Simulation summary

A neutral Al_Ga center (site 2 of 2) in GaAlP2 [Pmm2] (48 atoms/cell) was studied in r2SCAN, where its average outward displacement of the defect's nearest neighbors equals 0.003 angstrom and its maximum host-atom displacement equals 0.004 angstrom.

Within r2SCAN, a neutral Ga_Zr center (site 1 of 2) in Zr6GaAl [P-6m2] (48 atoms/cell) is found to have an average outward displacement of the defect's nearest neighbors of -0.043 angstrom and a maximum host-atom displacement of 0.189 angstrom.

A neutral In_Sn center in In9GaSn2 [P4/mmm] (24 atoms/cell) was studied in r2SCAN, where its average outward displacement of the defect's nearest neighbors equals 0.011 angstrom and its maximum host-atom displacement equals 0.031 angstrom.

A neutral Se vacancy (next to 1 Cd and 3 Zn) in Cd2Zn3SSe4 [C2] (40-atom cell) was studied in HSE06, where its average outward displacement of the defect's nearest neighbors equals -0.107 angstrom and its maximum host-atom displacement equals 0.913 angstrom.

A neutral Mg_Zn center in MgCdZn2O4 [P-42m] (32 atoms/cell) was studied in r2SCAN, where its average outward displacement of the defect's nearest neighbors equals -0.009 angstrom and its maximum host-atom displacement equals 0.015 angstrom.

A neutral Cu_Si center in Sc3Cu4Si2 [P-62m] (27 atoms/cell) was studied in r2SCAN, where its average outward displacement of the defect's nearest neighbors equals 0.028 angstrom and its maximum host-atom displacement equals 0.091 angstrom.

Within r2SCAN, a neutral V_Au center (site 3 of 4) in Ba2Au5Ge3 [P-4m2] (30 atoms/cell) is found to have an average outward displacement of the defect's nearest neighbors of 0.138 angstrom and a maximum host-atom displacement of 0.190 angstrom.

A neutral V_In center (next to 1 Au, 3 Pd and 6 Sn) in PdAu3In3Sn3 [P3m1] (30 atoms/cell) was studied in r2SCAN, where its average outward displacement of the defect's nearest neighbors equals -0.054 angstrom and its maximum host-atom displacement equals 0.132 angstrom.

Within r2SCAN, a neutral Pd-on-Sc antisite (site 1 of 3) in Sc5PdNi4 [P4/mmm] (40-atom cell) is found to have an average outward displacement of the defect's nearest neighbors of 0.038 angstrom and a maximum host-atom displacement of 0.264 angstrom.

A neutral V_S center (site 1 of 4) in Hf3Zr2S8Te2 [P-3m1] (45 atoms/cell) was studied in r2SCAN+D3(BJ), where its average outward displacement of the defect's nearest neighbors equals 0.237 angstrom and its maximum host-atom displacement equals 0.240 angstrom.

A neutral Se_Te center (site 1 of 3) in Pb2Sn2SeTe3 [P1] (32 atoms/cell) was studied in PBEsol, where its average outward displacement of the defect's nearest neighbors equals -0.102 angstrom and its maximum host-atom displacement equals 0.174 angstrom.

A neutral V_Ni center (site 2 of 2) in Ni3Se4O10Cl2 [C2/m] (38 atoms/cell) was studied in r2SCAN (remark: not the ground state), where its average outward displacement of the defect's nearest neighbors equals 0.188 angstrom and its maximum host-atom displacement equals 0.277 angstrom.